Computed values

[r²SCAN] CaMgPt2P2 (space group Pmc21), (120) facet: electron work function = 4.06 eV